Formula, Space group, System, Method, Remark, Result, lab value
HfSc₃N₄, Cmmm, -2% axial strain in the [001] direction, TM, -, electronic DOS in a window of about ±0.2 eV centered on the Fermi energy 0.140 states/eV per atom, -
Au₂YMg, P4/mmm, -, PBEsol+SOC, doubtful: it includes the strain energy of another functional's geometry, energy relative to the P63/mmc phase 60.52 meV per atom, -
VNbTi₂O₈, P2/m, -, DFT (PBEsol), -, mean atomic volume 11 A^3/atom, -
V₃TiC₃, R3m, biaxially strained by -1.5% in the (0001) plane, DFT (r2SCAN), -, strain along the (0001) plane normal 1.105 %, -
AgCr₆Se₈, R3̄, -, DFT (r2SCAN), -, mean atomic volume 18 A^3/atom, -
Ti3TaTl2C2, P3m1, at 6 GPa, DFT (r2SCAN), -, lattice parameter along the a axis 3.120 Å; cell length c 14.03 Å; density ρ 10.63 g/cm³; mean distance to the closest neighbouring atom 2.331 Å; minimum first-shell coordination distance d_min of C 2.105 Å; longest center-to-vertex distance in the C coordination polyhedron 2.179 Å, -
Ca2IrNi3P4, P-4m2, at 8 GPa, hybrid DFT (HSE06), -, calculated band gap 0.0 eV, -
Pd₂Mn, Pnma, -, TM, -, electronic DOS in a window of about ±0.4 eV centered on the Fermi energy 0.506 states/eV per atom; largest local magnetic moment (spin contribution) 3.864 μ_B, "ordered moment 4 μB (orthorhombic, powder, for Mn, sample with 32 at% Mn, neutron diffraction)"